Calculated properties

LAK ΔSCF on r2SCAN geometries gives a Zn atom (neighbours O at 1.86, 1.88 and 1.91 Å; nearest metal Zn at 2.74 Å; 2.52 Å from the defect) at an O vacancy (charge +2; the missing O was bonded to 1 In, 1 Ga and 2 Zn; nearest metals Zn at 1.9 Å, Ga at 2.1 Å, Zn at 2.5 Å, In at 3.0 Å and Ga at 3.1 Å) in amorphous InGaZnO$_{4}$ (remark: not checked against measurements; a learned potential made the glass; without the cell's charged background, about 0.2 eV higher per unit of positive charge) a Zn 2p chemical shift in binding energy, referenced to the average of all Zn sites in the defect-free film of 1.16 eV.
LAK ΔSCF on r2SCAN geometries predicts that the nearest metal to an H on metal at an O vacancy holding one H (charge -1; with two electrons trapped on metals) in amorphous InZnO_x (In/Zn = 1/3) (remark: not checked against measurements; a learned potential made the glass; without the cell's charged background, about 0.2 eV higher per unit of positive charge; most sites may ionize in a larger cell; some sites include a lasting rearrangement of the glass; most sites are probably less stable than at charge +1) has a site-averaged Zn 2p CLS (8 Zn sites, site BE minus mean Zn BE in the defect-free film) of 0.07 eV, a Zn 2p CLS (min. of 8 Zn sites, site BE minus average Zn BE in the defect-free film) of -0.30 eV and a XPS binding-energy shift of Zn 2p from the zinc average in the defect-free film (highest value among 8 sites where the probed atom is Zn) of 0.58 eV.
LAK ΔSCF on r2SCAN geometries gives a Zn atom (neighbours O at 1.94, 2.01, 2.06 and 2.13 Å; H at 1.91 Å; nearest metal Zn at 2.99 Å; 1.91 Å from the defect) at interstitial H (charge -1; as H on metal; nearest metals Zn at 1.9 Å, In at 1.9 Å, In at 2.1 Å, In at 3.2 Å and In at 3.3 Å) in amorphous In-Ga-Zn oxide (In:Ga:Zn = 2:2:1) (remark: not checked against measurements; a learned potential made the glass; usually not the lowest form at this charge; without the cell's charged background, about 0.2 eV higher per unit of positive charge) a Zn 2p chemical shift in binding energy, referenced to the average of all Zn sites in the defect-free film of -0.37 eV.
HSE06 ΔSCF on r2SCAN geometries gives the metal atom (of those within 4 Å) whose 1s level changes most at interstitial H (charge +1) in amorphous InZnO_x (In/Zn = 1/2) (remark: not checked against measurements; a learned potential made the glass; without the cell's charged background, about 0.2 eV higher per unit of positive charge; some sites aren't minima in HSE06; some sites include a lasting rearrangement of the glass) a site-averaged Zn 2p CLS (4 Zn sites, site BE minus mean Zn BE in the defect-free film) of 0.39 eV, a Zn 2p CLS (min. of 4 Zn sites, site BE minus average Zn BE in the defect-free film) of -0.02 eV and a XPS binding-energy shift of Zn 2p from the zinc average in the defect-free film (highest value among 4 sites where the probed atom is Zn) of 0.56 eV.
HSE06 ΔSCF on r2SCAN geometries gives a Zn atom (with a share of the trapped electrons; neighbours O at 1.91 and 1.97 Å; nearest metal In at 2.61 Å; 3.76 Å from the defect) at interstitial H (charge -1; as a hydroxyl; nearest metals Zn at 2.4 Å, Zn at 2.4 Å, Zn at 2.6 Å, Ga at 2.7 Å and Ga at 2.8 Å) in amorphous In-Ga-Zn oxide (In:Ga:Zn = 1:3:6) (remark: not checked against measurements; a learned potential made the glass; metals trap two of the electrons, and in HSE06 such forms are almost never as stable as charge +1; includes a lasting rearrangement of the glass; without the cell's charged background, about 0.2 eV higher per unit of positive charge) a Zn 2p chemical shift in binding energy, referenced to the average of all Zn sites in the defect-free film of 0.38 eV.
LAK ΔSCF on r2SCAN geometries gives a Zn atom (neighbours O at 1.91, 1.92, 1.95 and 1.98 Å; nearest metal Zn at 2.81 Å; 2.4 Å from the defect) at interstitial H (charge +1; as a hydroxyl; nearest metals Zn at 2.4 Å, In at 2.5 Å, Ga at 2.5 Å, Ga at 2.5 Å and Zn at 2.6 Å) in amorphous In-Ga-Zn-O (In:Ga:Zn = 2:1:2) (remark: not checked against measurements; a learned potential made the glass; without the cell's charged background, about 0.2 eV higher per unit of positive charge) a Zn 2p chemical shift in binding energy, referenced to the average of all Zn sites in the defect-free film of 0.01 eV.
HSE06 ΔSCF on r2SCAN geometries gives a Zn atom (with a share of the trapped electrons; neighbours O at 1.96, 2.05 and 2.18 Å; nearest metal Zn at 2.57 Å; 1.5 Å from the defect) at an O vacancy (charge 0; the missing O was bonded to 1 In and 3 Zn; nearest metals Zn at 1.5 Å, Zn at 1.7 Å, In at 1.9 Å, Zn at 2.5 Å and Zn at 3.6 Å) in amorphous In-Ga-Zn-O (In:Ga:Zn = 1:1:4) (remark: not checked against measurements; a learned potential made the glass) a Zn 2p chemical shift in binding energy, referenced to the average of all Zn sites in the defect-free film of 0.05 eV.
HSE06 ΔSCF on r2SCAN geometries gives a Zn atom (neighbours O at 1.92, 1.93 and 2.04 Å; H at 1.70 Å; nearest metal Zn at 2.94 Å; 1.7 Å from the defect) at an O vacancy holding two H (charge 0; as two H on metals; the missing O was bonded to 2 In and 2 Zn; nearest metals Zn at 2.1 Å, Zn at 2.2 Å, In at 2.2 Å, In at 2.5 Å and Zn at 3.5 Å) in amorphous In-Ga-Zn-O (In:Ga:Zn = 1:1:2) (remark: not checked against measurements; a learned potential made the glass) a Zn 2p chemical shift in binding energy, referenced to the average of all Zn sites in the defect-free film of -0.14 eV.
r2SCAN ΔSCF on HSE06 geometries gives a Zn atom (bonded to 4 O at 1.91 to 2.10 Å; 1.8 Å into the amorphous InGaZnO4 from the interface) in a stack of Al$_{2}$O$_{3}$ on InGaZnO$_{4}$ (both amorphous) (remark: atoms' shifts narrowly missed their lab check; one small model of the interface) a Zn 2p XPS peak shift towards higher binding energy from the average position inside the amorphous InGaZnO$_{4}$ of 0.27 eV.